Task: estimate the ωB97M-V//ωB97X-D3(BJ) result for dissociative electron attachment to gas-phase GeHF3 yielding H⁻ and GeF3 (remark: not checked against measurements).
Answer: 0 K thermochemical threshold energy 2.80 eV

Task: estimate the r²SCAN-D4//ωB97X-D3(BJ) result for the gas-phase ion-pair formation e⁻ + Rh(NH2)(chd) → Rh(chd)⁺ + NH2⁻ + e⁻ (chd: 1,3-cyclohexadiene) (remark: not checked against measurements).
Answer: 0 K thermochemical threshold energy 8.85 eV

Task: estimate the B2GP-PLYP-D3(BJ)//ωB97X-D3(BJ) result for the dissociative attachment process e + GaH(AsH3) → H + Ga(AsH3)⁻ in the gas phase (remark: not checked against measurements).
Answer: 0 K thermochemical threshold energy 2.39 eV

Task: estimate the CCSD(T)//ωB97X-D3(BJ) result for the gas-phase ion-pair formation e⁻ + PhSH → C6H5S⁺ (SMILES [S]c1ccccc1) + H⁻ + e⁻ (parent molecule: benzenethiol) (remark: not checked against measurements; a ground state's spin is unsure; spin-contaminated).
Answer: 0 K thermochemical threshold energy 11.10 eV

Q: What does B2GP-PLYP-D3(BJ)//ωB97X-D3(BJ) give for the gas-phase dissociative ionization e⁻ + GaCpMe2 → GaCpMe + CH3⁺ + 2 e⁻ (remark: not checked against measurements)?
A: The 0 K thermochemical threshold energy is 12.88 eV.

Q: What does B2GP-PLYP-D3(BJ)//ωB97X-D3(BJ) give for the gas-phase EI fragmentation AlFI2 + e⁻ → [AlFI]⁺ + I + 2e⁻ (remark: not checked against measurements)?
A: The 0 K thermochemical threshold energy is 11.10 eV.

Q: What does B2GP-PLYP-D3(BJ)//ωB97X-D3(BJ) give for the gas-phase dissociative ionization e⁻ + MeCpH → C5H5 (SMILES [C]1=CC=CC1) + CH3⁺ + 2 e⁻ (parent molecule: 1-methylcyclopentadiene) (remark: this method's mean absolute error is over its lab check's limit)?
A: The 0 K thermochemical threshold energy is 14.36 eV.

Q: What does B2GP-PLYP-D3(BJ)//ωB97X-D3(BJ) give for the gas-phase dissociative electron attachment e⁻ + MoOCl(OtBu) → MoO(OtBu)⁻ + Cl (remark: not checked against measurements)?
A: The 0 K thermochemical threshold energy is 3.45 eV.

Task: estimate the r²SCAN-D4//ωB97X-D3(BJ) result for dissociative electron capture by gaseous Hf(OH)3 to form the Hf(OH)2⁻ anion and neutral OH (remark: not checked against measurements).
Answer: 0 K thermochemical threshold energy 5.37 eV

Task: estimate the PBE0-D3(BJ)//ωB97X-D3(BJ) result for electron-impact cracking of NbF5(CO) gas to NbF5⁺ + CO + 2e⁻ (remark: not checked against measurements).
Answer: 0 K thermochemical threshold energy 13.46 eV

Task: estimate the PBE0-D3(BJ)//ωB97X-D3(BJ) result for the electron-induced dipolar dissociation of gaseous SiH(NCO) into H⁻ and Si(NCO)⁺ (remark: not checked against measurements).
Answer: 0 K thermochemical threshold energy 9.41 eV

Q: What does B2GP-PLYP-D3(BJ)//ωB97X-D3(BJ) give for the gas-phase EI fragmentation CF2ClCF2Cl + e⁻ → [CF2ClCF2]⁺ + Cl + 2e⁻ (parent molecule: 1,2-dichlorotetrafluoroethane) (remark: this method's mean absolute error is over its lab check's limit)?
A: The 0 K thermochemical threshold energy is 12.42 eV.

Task: estimate the PBE0-D3(BJ)//ωB97X-D3(BJ) result for the gas-phase dissociative electron attachment e⁻ + SiMeCl3 → SiMeCl2 + Cl⁻ (remark: not checked against measurements).
Answer: 0 K thermochemical threshold energy 1.17 eV

Task: estimate the PBE0-D3(BJ)//ωB97X-D3(BJ) result for the gas-phase dissociative electron attachment e⁻ + HNsBu2 → CH3CH2CHNHCH(CH3)CH2CH3 + CH3⁻ (parent molecule: di-sec-butylamine) (remark: not checked against measurements).
Answer: 0 K thermochemical threshold energy 3.34 eV

Q: What does ωB97M-V//ωB97X-D3(BJ) give for the gas-phase dissociative electron attachment e⁻ + HfH3Cl → HfH2Cl⁻ + H (remark: not checked against measurements; spin-contaminated)?
A: The 0 K thermochemical threshold energy is 2.58 eV.

Task: estimate the CCSD(T)//ωB97X-D3(BJ) result for the gas-phase ion-pair formation e⁻ + SiMe(SiH3) → SiMe⁺ + SiH3⁻ + e⁻ (remark: not checked against measurements).
Answer: 0 K thermochemical threshold energy 8.20 eV